{"compound": "cubic HfN", "space_group": "Fm-3m", "system": "isolated [110] wire in vacuum, 1.28 nm in diameter,, 36 atoms/cell, cell formula Hf18N18", "method": "r2SCAN", "remark": "magnetic here, unlike the bulk, perhaps spuriously", "average change in bond distances from the unrelaxed bulk cut to the optimized geometry [%]": -1.3, "greatest width of the nanowire between atomic centres [Å]": 11.7}
{"compound": "Pt2Al3", "space_group": "P-3m1", "system": "free-standing 1.18 nm diameter [2-1-10] nanowire, 29 atoms per repeat, as Al17Pt12", "method": "r2SCAN", "remark": "partly reconstructed from the ideal cut", "average change in bond distances from the unrelaxed bulk cut to the optimized geometry [%]": -1.0, "greatest width of the nanowire between atomic centres [Å]": 11.6}
{"compound": "cubic OsSi", "space_group": "Pm-3m", "system": "isolated [111] wire in vacuum, 0.94 nm in diameter,, 28 atoms/cell, cell formula Os14Si14", "method": "r2SCAN", "average change in bond distances from the unrelaxed bulk cut to the optimized geometry [%]": -1.5, "greatest width of the nanowire between atomic centres [Å]": 8.5}
{"compound": "hexagonal TaSi2", "space_group": "P6222", "system": "isolated [10-10] wire in vacuum, 0.45 nm in diameter,, 9 atoms/cell, cell formula Ta3Si6", "method": "r2SCAN", "remark": "partly reconstructed from the ideal cut", "average change in bond distances from the unrelaxed bulk cut to the optimized geometry [%]": 3.2, "greatest width of the nanowire between atomic centres [Å]": 3.5}
{"compound": "OsAl", "space_group": "Pm-3m", "system": "free-standing 0.59 nm diameter [100] nanowire, 6 atoms per repeat, as Al3Os3", "method": "r2SCAN", "remark": "magnetic here, unlike the bulk, perhaps spuriously", "average change in bond distances from the unrelaxed bulk cut to the optimized geometry [%]": -0.7, "greatest width of the nanowire between atomic centres [Å]": 4.5}
{"compound": "trigonal Ni2Al3", "space_group": "P-3m1", "system": "isolated [2-1-10] wire in vacuum, 0.46 nm in diameter,, 5 atoms/cell, cell formula Al3Ni2", "method": "r2SCAN", "average change in bond distances from the unrelaxed bulk cut to the optimized geometry [%]": -2.4, "greatest width of the nanowire between atomic centres [Å]": 3.4}